CdMgTe2 [P3m1] by r2SCAN => formation energy from the elements -0.8 eV per atom
rhombohedral Zr4CN3 [R-3m, #166], oxygen on the nitrogen site (O_N) (site 2 of 2), 16.7% O by PBEsol => mean density of states in a window of roughly ±0.4 eV centred on EF 0.320 states/eV per atom
rhombohedral ordered AlP0.5Sb0.5 (11-20) surface [R3m, #160], 12.4 Å film by LAK => electron affinity (EA) 4.0 eV
GaAl3O6 [R3], neutral Ga vacancy, 40-atom cell by PBE => net spin magnetisation per cell 3.001 μB, highest spin moment of any atom 0.411 μB